According to r2SCAN meta-GGA, CuTaS3 [Pnma, No. 62] has a constant-volume specific heat capacity at 298 K of 0.327 J/g·K.
According to r2SCAN meta-GGA, Ca2Ru2O7 [Ima2, No. 46] has a constant-volume specific heat capacity at 298 K of 0.540 J/g·K.
According to r2SCAN meta-GGA, CsAs4F13 [I-4, No. 82] has a constant-volume specific heat capacity at 298 K of 0.557 J/g·K.
At the r2SCAN meta-GGA level, LiBa2ReN4 [P21/m, No. 11] shows a constant-volume specific heat capacity at 298 K of 0.295 J/g·K.
At the r2SCAN meta-GGA level, Gd5O4(SeO3)2Br3 [C2/m] shows a constant-volume specific heat capacity at 298 K of 0.308 J/g·K.
According to r2SCAN meta-GGA, BaSr2TiO5 [Immm] has a constant-volume specific heat capacity at 298 K of 0.429 J/g·K.
According to r²SCAN+U, MoF3 [R-3c, No. 167] has a constant-volume specific heat capacity at 298 K of 0.542 J/g·K.
At the r²SCAN+rVV10 level, NaGdSe2 [R-3m, No. 166] shows a constant-volume specific heat capacity at 298 K of 0.285 J/g·K.
At the r2SCAN meta-GGA level, Dy3WO6(BO3) [P63, No. 173] shows a constant-volume specific heat capacity at 298 K of 0.305 J/g·K.
According to r²SCAN+rVV10, PtGeO4 [C2/m] has a constant-volume specific heat capacity at 298 K of 0.311 J/g·K.
At the r2SCAN meta-GGA level, Er2SiO4S [Cmce, No. 64] shows a constant-volume specific heat capacity at 298 K of 0.325 J/g·K.
According to r2SCAN meta-GGA, Ca3Si2O7 [Ima2, No. 46] has a constant-volume specific heat capacity at 298 K of 0.728 J/g·K.